Crystal, Case, Theory, Remark, Result
Si dangling bond (backed by two Si and one O) with added S near the interface of SiO2 on Si0.75Ge0.25(001) strained to Si, 0.8 Å into the Si0.75Ge0.25 from interface 2, HSE06, "one site in one model; the site was built around H, so may be tight; a lower structure may be missing; the passivant also bonds to other atoms; not checked against measurements", "dissociation energy for release of a free S atom, defect charge q = +1 in both initial and final states 3.10 eV; dissociation energy for release of a free S atom, defect charge q = 0 in both initial and final states 2.97 eV; dissociation energy for release of a free S atom, defect charge q = -1 in both initial and final states 3.69 eV; energy cost of removing the bound S as a free atom with the Fermi energy at the valence band edge E_v of Si0.75Ge0.25 3.10 eV; binding energy relative to an isolated S atom with the Fermi level at midgap of Si0.75Ge0.25 (positive = bound) 3.09 eV; BE w.r.t. free S atom (positive = bound, E_F at Si0.75Ge0.25 CB edge) 3.55 eV"
an O vacancy with added S near the interface of amorphous La2O3 on amorphous SiO2, 1.8 Å into the amorphous La2O3 from interface 1, HSE06, one site in one model; the defect moves or rebonds away from this site; a lower structure may be missing; includes a wider rearrangement of the stack; an unsure charge correction; its depth differs with its charge; not checked against measurements, "dissociation energy for release of a free S atom, defect charge q = +2 in both initial and final states 4.05 eV"
S-decorated V_O near the interface between Al2O3 and GaN(0001), "0.8 Å into the amorphous Al2O3 from interface 1, the Ga face, (0001), of GaN against Al2O3", r²SCAN, one site in one model; not checked against measurements, "dissociation energy for release of a free S atom, defect charge q = +1 in both initial and final states 3.06 eV; dissociation energy for release of a free S atom, defect charge q = 0 in both initial and final states 4.71 eV; BE w.r.t. free S atom (positive = bound, E_F at GaN CB edge) 4.71 eV"
V_O–S complex near the a-Al2O3/β-Ga2O3(-201) interface, 1.1 Å into the amorphous Al2O3 from interface 1, r²SCAN, one site in one model; not checked against measurements, "dissociation energy for release of a free S atom, defect charge q = +1 in both initial and final states 3.74 eV; dissociation energy for release of a free S atom, defect charge q = 0 in both initial and final states 5.35 eV; binding energy (positive if bound) relative to a free S atom (Fermi level at the CBM of β-Ga2O3) 5.35 eV"
oxygen-vacancy–sulfur complex near the interface of an amorphous SiO2 film on amorphous InGaZnO4, 0.3 Å into the amorphous SiO2 from interface 1, HSE06, one site in one model; a nearby site is lower; a lower state of another sort isn't counted; includes a wider rearrangement of the stack; its depth differs with its charge; not checked against measurements, "dissociation energy for release of a free S atom, defect charge q = +2 in both initial and final states 2.03 eV; E_b(S) at E_F = midgap of a-InGaZnO4 (vs. free S atom, E_b > 0 means bound) 2.03 eV"
O vacancy plus S close to the interface between monoclinic-phase HfO2(001) and amorphous SiO2, 0.2 Å into the monoclinic HfO2 from interface 1, HISS, one site in one model; the defect moves or rebonds away from this site; includes a wider rearrangement of the stack; not checked against measurements, "dissociation energy for release of a free S atom, defect charge q = +2 in both initial and final states 0.79 eV; dissociation energy for release of a free S atom, defect charge q = +1 in both initial and final states 4.33 eV; binding energy (positive if bound) relative to a free S atom (Fermi level at the VBM of monoclinic HfO2) 0.79 eV"